## Ga6AsN5 [P31m], +1.6% biaxial strain in the (0001) plane
HSE06@PBE results
calculated bandgap energy: 1.66 eV